rev-vdW-DF2 run on MoNbSSe3 (space group P3m1), -0.5% biaxial strain parallel to (0001) finished: volume = 20.3 Å³/atom
DFT (PBE) run on La2FeAlO6 (space group P4/mmm) finished: volume = 11.3 Å³/atom
DFT (PBE) run on InPdPrO4 (space group I4mm) finished: volume = 13.3 Å³/atom
DFT (PBE) run on BiInCuAu2 (space group P3m1) finished: volume = 21.8 Å³/atom